First-principles data

sapphire (Al$_2$O$_3$), ruthenium dopant on an aluminum site, charge -2, spin 1/2, about C1 symmetry, nucleus: O with 3 Al at 1.75 to 1.90 Å and 1 Ru at 2.30 Å, 2.3 Å from the atom with the most spin | hybrid DFT (HSE06) (remark: this charge is never the stable one) | ¹⁷O Fermi contact term: -96.8 MHz | anisotropic ¹⁷O hyperfine coupling constant b (A∥ = a + 2b): -13.3 MHz | ¹⁷O C$_Q$: 2.51 MHz | nuclear quadrupole coupling asymmetry η: 0.54 | site spin magnetisation (Voronoi-cell integration): 0.089 electrons | s-orbital spin population in the atom's PAW sphere: 0.011 electrons
cubic Y$_2$O$_3$ [No. 206], defect pair of an aluminum dopant on an yttrium site and a silicon dopant on an yttrium site, charge 0, spin 1/2, on the Y site with 6 O at a mean 2.28 Å and the Y site with 6 O at a mean 2.28 Å, about C1 symmetry, nucleus: O with 4 Y at 2.22 to 2.37 Å, 2.37 Å from the atom with the most spin | r²SCAN on HSE06 geometries (remark: this charge is never the stable one; in a test radical the isotropic part was over 25% off the all-electron value) | ¹⁷O Fermi contact term: -18.2 MHz | anisotropic ¹⁷O hyperfine coupling constant b (A∥ = a + 2b): -3.30 MHz
monoclinic ZrO$_2$ [No. 14], gallium dopant on a zirconium site, charge +2, spin 3/2, about C1 symmetry, nucleus: O with 1 Ga at 1.92 Å and 3 Zr at 2.22 to 2.47 Å, 3.25 Å from the atom with the most spin | PBEsol on HSE06 geometries (remark: a lower, rearranged state exists) | ¹⁷O Fermi contact term: -1.61 MHz | anisotropic ¹⁷O hyperfine coupling constant b (A∥ = a + 2b): -2.80 MHz | ¹⁷O C$_Q$: -2.43 MHz | site spin magnetisation (Voronoi-cell integration): 0.055 electrons
zinc-blende InP [F-43m], O on P's site next to O on P's site, charge +1, spin 1/2, about Cs symmetry, nucleus: O with 4 In at 2.27 to 2.43 Å, part of the defect, 2.43 Å from the atom with the most spin | hybrid DFT (HSE06) (remark: this charge is never the stable one) | ¹⁷O Fermi contact term: -107 MHz | anisotropic ¹⁷O hyperfine coupling constant b (A∥ = a + 2b): -9.38 MHz | ¹⁷O C$_Q$: 1.67 MHz | nuclear quadrupole coupling asymmetry η: 0.12 | site spin magnetisation (Voronoi-cell integration): 0.086 electrons | s-orbital spin population in the atom's PAW sphere: 0.012 electrons
ZnO, ruthenium dopant on a zinc site, charge 0, spin 2, about Cs symmetry, nucleus: O with 4 Zn at 1.98 to 1.99 Å, 3.11 Å from the atom with the most spin | DD-PBE0 on HSE06 geometries | ¹⁷O Fermi contact term: -4.59 MHz | anisotropic ¹⁷O hyperfine coupling constant b (A∥ = a + 2b): -0.82 MHz | ¹⁷O C$_Q$: -0.22 MHz | site spin magnetisation (Voronoi-cell integration): 0.021 electrons
ordered Hf$_{0.5}$Zr$_{0.5}$O$_2$ [No. 7], defect pair of an aluminum dopant on a zirconium site and a tantalum dopant on a hafnium site, polar orthorhombic phase, Hf and Zr in alternate (001) planes, charge -1, spin 1/2, about C1 symmetry, nucleus: O with 2 Zr at 2.10 to 2.22 Å, 1 Ta at 2.16 Å and 1 Hf at 2.25 Å, 2.16 Å from the atom with the most spin | PBEsol on HSE06 geometries | ¹⁷O Fermi contact term: 0.63 MHz | anisotropic ¹⁷O hyperfine coupling constant b (A∥ = a + 2b): -4.13 MHz | ¹⁷O C$_Q$: -1.88 MHz | site spin magnetisation (Voronoi-cell integration): 0.040 electrons
beta-Ga$_2$O$_3$, defect pair of a carbon dopant on an oxygen site and an iron dopant on a gallium site, charge +1, spin 2, on the Ga site with 6 O at a mean 2.00 Å and the O site with 3 Ga at a mean 1.87 Å, about Cs symmetry, nucleus: O with 2 Ga at 1.84 to 1.95 Å and 1 Fe at 1.93 Å, 1.93 Å from the atom with the most spin, mean of 2 alike | r²SCAN on HSE06 geometries (remark: may be spin-contaminated; in a test radical the isotropic part was over 25% off the all-electron value) | ¹⁷O Fermi contact term: -18.9 MHz | anisotropic ¹⁷O hyperfine coupling constant b (A∥ = a + 2b): 2.28 MHz
baddeleyite-type HfO$_2$, defect pair of a tungsten dopant on a hafnium site and an oxygen monovacancy, charge -2, spin 1, on the O site with 3 Hf at a mean 2.08 Å, about C1 symmetry, nucleus: O with 3 Hf at 2.08 to 2.22 Å and 1 W at 2.18 Å, 2.18 Å from the atom with the most spin | PBEsol on HSE06 geometries (remark: the ground state is unsure) | ¹⁷O Fermi contact term: 0.56 MHz | anisotropic ¹⁷O hyperfine coupling constant b (A∥ = a + 2b): -3.13 MHz | ¹⁷O C$_Q$: -1.97 MHz | site spin magnetisation (Voronoi-cell integration): 0.076 electrons
MgO, defect pair of a boron dopant on a magnesium site and a fluorine dopant on an oxygen site, charge +1, spin 1/2, about Cs symmetry, nucleus: O with 1 B at 1.51 Å and 5 Mg at 2.09 to 2.46 Å, 1.51 Å from the atom with the most spin | PBEsol on HSE06 geometries | ¹⁷O Fermi contact term: -54.5 MHz | anisotropic ¹⁷O hyperfine coupling constant b (A∥ = a + 2b): -4.31 MHz | ¹⁷O C$_Q$: -4.22 MHz | site spin magnetisation (Voronoi-cell integration): 0.033 electrons
rutile SnO$_2$ [No. 136], carbon dopant on an oxygen site, charge +3, spin 1/2, about C1 symmetry, nucleus: O with 3 Sn at 2.04 to 2.06 Å, 2.67 Å from the atom with the most spin | DD-PBE0 on HSE06 geometries (remark: this charge is never the stable one; a lower, rearranged state exists) | ¹⁷O Fermi contact term: -19.9 MHz | anisotropic ¹⁷O hyperfine coupling constant b (A∥ = a + 2b): -8.50 MHz | ¹⁷O C$_Q$: 6.71 MHz | site spin magnetisation (Voronoi-cell integration): 0.050 electrons
rutile TiO2 [P42/mnm], Re on Ti's site, charge 0, spin 3/2, about D2h symmetry, nucleus: O with 2 Ti at 1.95 Å and 1 Re at 2.00 Å, 2.0 Å from the atom with the most spin, mean of 4 alike | hybrid DFT (HSE06) | ¹⁷O Fermi contact term: 0.39 MHz | anisotropic ¹⁷O hyperfine coupling constant b (A∥ = a + 2b): 2.35 MHz | site spin magnetisation (Voronoi-cell integration): 0.095 electrons | site-projected net spin of p character (PAW sphere): 0.036 electrons
argutite (GeO$_2$), defect pair of an arsenic dopant on a germanium site and an oxygen monovacancy, charge 0, spin 1/2, about Cs symmetry, nucleus: O with 1 As at 1.90 Å and 2 Ge at 1.90 to 1.95 Å, 4.38 Å from the atom with the most spin | hybrid DFT (HSE06) (remark: this charge is never the stable one) | ¹⁷O Fermi contact term: -17.3 MHz | anisotropic ¹⁷O hyperfine coupling constant b (A∥ = a + 2b): -3.05 MHz | ¹⁷O C$_Q$: 8.84 MHz | nuclear quadrupole coupling asymmetry η: 0.37 | site spin magnetisation (Voronoi-cell integration): 0.018 electrons | s-orbital spin population in the atom's PAW sphere: 0.002 electrons